Calculated properties

compound	space group	system	theory	result
Zn₇NiCa₂	C222	Ag_{Zn} (site 2 of 5), substituted fraction x = 1/21	PBEsol+DMFT	maximum dynamically screened moment of a d shell in the paramagnetic state 0.060 μ_B; maximum equal-time d-shell moment 0.871 μ_B
CaMnF6	Fm-3m	Sb substituting for Ca, 1 in 4	PBEsol+DMFT	maximum dynamically screened moment of a d shell in the paramagnetic state 3.927 μ_B; maximum equal-time d-shell moment 3.982 μ_B
Al₅Co₄Ru	Cmmm	-	PBEsol+DMFT	maximum dynamically screened moment of a d shell in the paramagnetic state 0.104 μ_B; maximum equal-time d-shell moment 1.327 μ_B; mass enhancement factor 1.335
GaRhSb	F4̄3m	Al_{Sb}, substituted fraction x = 1/8	PBEsol+DMFT	maximum dynamically screened moment of a d shell in the paramagnetic state 0.049 μ_B; maximum equal-time d-shell moment 1.117 μ_B
Pd₅Mn	Amm2	neutral V_{Pd} (site 1 of 3), 36-atom supercell	PBEsol+DMFT	maximum dynamically screened moment of a d shell in the paramagnetic state 4.161 μ_B; maximum equal-time d-shell moment 4.231 μ_B
GaV₂	-	(110) film, ca. 11 Å thick	PBEsol+DMFT	maximum dynamically screened moment of a d shell in the paramagnetic state 1.044 μ_B; maximum equal-time d-shell moment 2.174 μ_B; mass enhancement factor 1.868
Zr3Co2Au	P4/mmm	-	PBEsol+DMFT	maximum dynamically screened moment of a d shell in the paramagnetic state 0.559 μ_B; maximum equal-time d-shell moment 1.518 μ_B; mass enhancement factor 1.522
rhombohedral perovskite NiLaO₃	-	Te_{Ni}, doped with 25% tellurium	PBEsol+DMFT	maximum dynamically screened moment of a d shell in the paramagnetic state 1.847 μ_B; maximum equal-time d-shell moment 1.895 μ_B
CsNiBr3	P63/mmc	-	PBEsol+DMFT	maximum dynamically screened moment of a d shell in the paramagnetic state 1.880 μ_B; maximum equal-time d-shell moment 1.913 μ_B
Y2CoNi4Ge3	P-4m2	-	PBEsol+DMFT	maximum dynamically screened moment of a d shell in the paramagnetic state 1.341 μ_B; maximum equal-time d-shell moment 1.754 μ_B
Mn₂Mg₂₅Se₂₇	I4̄m2	middle dopant pair	PBEsol+DMFT	maximum dynamically screened moment of a d shell in the paramagnetic state 4.836 μ_B; maximum equal-time d-shell moment 4.853 μ_B
WTi5C4Si2	P3m1	Ga substituting for Si (next to 6 Ti), 1 in 8	PBEsol+DMFT	maximum dynamically screened moment of a d shell in the paramagnetic state 0.051 μ_B; maximum equal-time d-shell moment 1.546 μ_B
Al₉Mn₃Si	P6₃/mmc	Cd_{Al} (13-fold site), substituted fraction x = 1/18	PBEsol+DMFT	maximum dynamically screened moment of a d shell in the paramagnetic state 1.094 μ_B; maximum equal-time d-shell moment 2.175 μ_B
Pd₂AgY₃Si₂Ge	Amm2	-	PBEsol+DMFT	maximum dynamically screened moment of a d shell in the paramagnetic state 0.035 μ_B; maximum equal-time d-shell moment 0.768 μ_B; mass enhancement factor 1.012
Ca3Co2O6	R-3c	Ir substituting for Co (site 1 of 2), 1 in 8	PBEsol+DMFT	maximum dynamically screened moment of a d shell in the paramagnetic state 2.795 μ_B; maximum equal-time d-shell moment 2.832 μ_B
Rh₆Mn₂B	Fm3̄m	neutral Hᵢ, 36-atom supercell	PBEsol+DMFT	maximum dynamically screened moment of a d shell in the paramagnetic state 3.929 μ_B; maximum equal-time d-shell moment 4.045 μ_B